When C29H29NO8S2 in P1 is calculated with r2SCAN+rVV10, the mean electron mass is 37.00 m_e.